3R-molybdenum(IV) selenide in R3m, no. 160 (-2% strain applied along the [0001] axis) was studied in HSE06+D3, where its average electron effective mass equals 0.53 m0. As measured, MoSe2 (P63/mmc) has an electron mass of 0.8 m_e (monolayer).
Within DFT (LDA), GeH3Br in Cmc21, no. 36 is found to have an average electron effective mass of 0.37 m0.
Within DFT (r2SCAN), TiSnSe4O12 in P-1, no. 2 is found to have an average electron effective mass of 2.48 m0.
Within DFT (r2SCAN), BaYSe2H in P4/mmm is found to have an average electron effective mass of 0.45 m0.
C14H10N4O4 in P-1, no. 2 (-2.4% strain applied along the [100] axis) was studied in DFT (r2SCAN), where its average electron effective mass equals 3.31 m0.
Within r²SCAN+D3(BJ), C4Cl3CoO4Ge in R3 is found to have an average electron effective mass of 2.62 m0.
Within DFT (r2SCAN), Cs4Ca4AsPSb2 in Ama2, no. 40 is found to have an average electron effective mass of 0.49 m0.
Within hybrid DFT (HSE06), alpha-PbO2-type tin(IV) oxide in Pbcn, no. 60 (biaxially strained by -4.5% in the (100) plane) is found to have an average electron effective mass of 0.23 m0. In the lab, unstrained SnO2 (P42/mnm) shows an electron mass of 0.3 m_e (density-of-states).
Within DFT (PBEsol), KTiSe2 in C2/c, no. 15 (lattice parameters set to RbTiSe2 values) (remark: doubtful: the gap is so narrow that the bands may be inverted) is found to have an average electron effective mass of 1.65 m0.
W2Mo2Se3Te5 in Cm, no. 8 was studied in r²SCAN+rVV10 (remark: doubtful), where its average electron effective mass equals 0.54 m0.
Within hybrid DFT (HSE06), GdOH in R-3m, no. 166 (biaxially strained by +1.5% in the (0001) plane) is found to have an average electron effective mass of 0.68 m0.
Within AM05, HgZn2Te3 in Imm2, no. 44 is found to have an average electron effective mass of 0.04 m0.
Within DFT (r2SCAN), Al6NP4As in P3m1, no. 156 is found to have an average electron effective mass of 0.26 m0.
LuScTl2Se4 in P2/m, no. 10 was studied in DFT (r2SCAN), where its average electron effective mass equals 1.07 m0.
Within optB88-vdW, ZnAs2F12 in P-1, no. 2 is found to have an average electron effective mass of 0.76 m0.
Mo3SSe5 in Cm, no. 8 was studied in rev-vdW-DF2 (remark: doubtful), where its average electron effective mass equals 0.60 m0.
Within DFT (r2SCAN), ThSeF2 in Pmmn, no. 59 (remark: doubtful) is found to have an average electron effective mass of 2.92 m0.
Al6N5As in R3 was studied in DFT (r2SCAN), where its average electron effective mass equals 0.26 m0.
C10Br8N2 in P21/c, no. 14 (at p = 1 GPa) was studied in rVV10, where its average electron effective mass equals 1.72 m0.
B5AlN4P2 in R3, no. 146 was studied in DFT (r2SCAN), where its average electron effective mass equals 0.68 m0.
Within DFT (r2SCAN), MgPbSnSe3 in P3m1 is found to have an average electron effective mass of 0.26 m0.
GaAl2B2As5 in R3m was studied in DFT (PBEsol), where its average electron effective mass equals 0.11 m0.
Ag2AlGaSe4 in I-4, no. 82 (biaxially strained by -0.8% in the (001) plane) was studied in DFT (PBEsol), where its average electron effective mass equals 0.08 m0.
C22H8NiO6S12 in P21/c, no. 14 (at p = 1.5 GPa) was studied in r²SCAN+D3(BJ) (remark: doubtful: the result may have an error that comes from the set-up or the analysis), where its average electron effective mass equals 2.25 m0.